FeNi2Pt (space group P4/mmm, #123) by GGA-PBEsol → density of states within about 0.4 eV of the Fermi level 0.895 states/eV per atom, spin polarisation near the Fermi level -54.82 %, largest spin moment on one atom 3.035 μB, energy of mixing from FeNi3 and FePt3 in the Pm-3m structure -40.86 meV/atom
TiTaAl4 (space group Amm2, #38), V_Al^0 (site 1 of 4), supercell size: 36 atoms by DFT-LDA → density of states within about 0.4 eV of the Fermi level 0.438 states/eV per atom
Ti2CuAl3 (space group Cm, #8), Zn_Al (next to 4 Al, 2 Cu and 6 Ti), 8.33% Zn-doped by GGA-PBEsol → density of states within about 0.4 eV of the Fermi level 0.746 states/eV per atom
TaMo2ReS4Te4 (space group Pm, #6) by r²SCAN+rVV10 → density of states within about 0.4 eV of the Fermi level 0.297 states/eV per atom
PdPtTe2 (space group Pm, #6), Al_Pt (site 2 of 3), 25% Al-doped by WC → density of states within about 0.4 eV of the Fermi level 0.284 states/eV per atom
LiAg2 (space group P-3m1, #164), Cu_Li, 1 out of 9 by GGA-PBE → density of states within about 0.4 eV of the Fermi level 0.280 states/eV per atom
Zr2CN (space group R-3m, #166) by GGA-PBE → density of states within about 0.4 eV of the Fermi level 0.254 states/eV per atom
HfTaC2 (space group R-3m, #166), W_Ta, 25% W-doped by optB88-vdW → density of states within about 0.4 eV of the Fermi level 0.292 states/eV per atom
cubic perovskite BaMoO3 by r²SCAN → density of states within about 0.4 eV of the Fermi level 0.407 states/eV per atom
BiRuO3 (space group R3c, #161), Cd_Bi, 1 out of 6 by GGA-PBEsol → density of states within about 0.4 eV of the Fermi level 0.624 states/eV per atom
BaSrRu2O6 (space group Amm2) by DFT-LDA → density of states within about 0.4 eV of the Fermi level 0.613 states/eV per atom
Co2SiGe (space group P4/mmm) by DFT-LDA → density of states within about 0.4 eV of the Fermi level 0.667 states/eV per atom, spin polarisation near the Fermi level -32.75 %, largest spin moment on one atom 0.616 μB
ZrMo2 (space group I41/amd, #141), with -0.8% equibiaxial strain applied parallel to (001) by DFT-LDA → density of states within about 0.4 eV of the Fermi level 0.620 states/eV per atom
nickeline (NiAs), (11-20) slab, 7.3 Å thin film by r²SCAN → density of states within about 0.4 eV of the Fermi level 0.560 states/eV per atom
IrPt3Si4 (space group Pm, #6), Zn_Si (site 4 of 4), 1 out of 16 by r²SCAN → density of states within about 0.4 eV of the Fermi level 0.205 states/eV per atom
CdNi2O4 (space group Fd-3m) by r²SCAN → density of states within about 0.4 eV of the Fermi level 0.427 states/eV per atom, spin polarisation near the Fermi level 99.96 %, largest spin moment on one atom 0.943 μB